Calculated properties

When hexagonal SiC (4H, P6₃mc) with 3.0×10²¹ As atoms/cm³ occupying 6.25% of the C positions (periodic array of neutral dopants, site beside 4 Si (hexagonal), at the undoped r2SCAN lattice, site symmetry 3m, no spin-orbit coupling) is calculated with HSE06 on r2SCAN geometries (remark: not checked against measurements; another form is close in energy, and other methods may prefer it; its carriers are neither clearly free nor bound; the valence band edge is ill-defined), the calculated mean energy of the second-lowest impurity band in the gap (above the valence band edge) is 2.58 eV, the calculated bottom of the second-lowest impurity band in the gap (above the valence band edge) is 1.42 eV, the calculated top of the second-lowest impurity band in the gap (above the valence band edge) is 3.24 eV, the filling of the second-lowest impurity band in the gap is 50 %, the share on As of the second-lowest impurity band in the gap is 9 % and the share on As's neighbors of the second-lowest impurity band in the gap is 34 %.

When Se-doped SnO2 (P42/mnm, 2.08% of O sites substituted, 1.1×10²¹ cm⁻³) (periodic array of neutral dopants, at the undoped r2SCAN lattice, site symmetry m, no spin-orbit coupling) is calculated with TASK on r2SCAN geometries (remark: not checked against measurements; another form is close in energy, and other methods may prefer it), the calculated mean energy of the second-lowest impurity band in the gap (above the valence band edge) is 0.71 eV, the calculated bottom of the second-lowest impurity band in the gap (above the valence band edge) is 0.69 eV, the calculated top of the second-lowest impurity band in the gap (above the valence band edge) is 0.74 eV, the filling of the second-lowest impurity band in the gap is 100 %, the share on Se of the second-lowest impurity band in the gap is 45 % and the share on Se's neighbors of the second-lowest impurity band in the gap is 5 %.

When hexagonal SiC (4H, P6₃mc) with 1.3×10²¹ Te atoms/cm³ occupying 2.78% of the C positions (periodic array of neutral dopants, site beside 4 Si (hexagonal), at the undoped r2SCAN lattice, site symmetry m, no spin-orbit coupling) is calculated with r²SCAN (remark: not checked against measurements; another form is close in energy, and other methods may prefer it; the valence band edge is ill-defined), the calculated mean energy of the second-lowest impurity band in the gap (above the valence band edge) is 1.94 eV, the calculated bottom of the second-lowest impurity band in the gap (above the valence band edge) is 1.67 eV, the calculated top of the second-lowest impurity band in the gap (above the valence band edge) is 2.19 eV, the filling of the second-lowest impurity band in the gap is 100 %, the share on Te of the second-lowest impurity band in the gap is 6 % and the share on Te's neighbors of the second-lowest impurity band in the gap is 23 %.

When β-Ga2O3 (C2/m) with Se on 2.78% of the O sites (1.6×10²¹ cm⁻³) (periodic array of neutral dopants, site beside 3 Ga (1 of them tetrahedral), at the undoped r2SCAN lattice, no spin-orbit coupling) is calculated with HSE06 on r2SCAN geometries (remark: not checked against measurements), the calculated mean energy of the second-lowest impurity band in the gap (above the valence band edge) is 1.07 eV, the calculated bottom of the second-lowest impurity band in the gap (above the valence band edge) is 0.87 eV, the calculated top of the second-lowest impurity band in the gap (above the valence band edge) is 1.20 eV, the filling of the second-lowest impurity band in the gap is 100 %, the share on Se of the second-lowest impurity band in the gap is 40 % and the share on Se's neighbors of the second-lowest impurity band in the gap is 9 %.